Calculated properties

According to DFT (r2SCAN), B on N's site next to O on N's site in h-BN (P63/mmc) (at the measured lattice, charge +1) has a q_Bader(B) for one atom 2.8 Å from the defect center of 1.41 e, a ⟨q_Bader⟩ over 2 N atoms at 3.3 Å from the defect centre of -2.21 e, a ⟨q_Bader⟩ over 2 N atoms at 3.4 Å from the defect centre of -2.20 e, a q_Bader(N) for one atom 3.7 Å from the defect center of -2.22 e, a q_Bader(N) for one atom 3.9 Å from the defect center of -2.20 e and a q_Bader(B) for one atom 4.0 Å from the defect center of 2.23 e.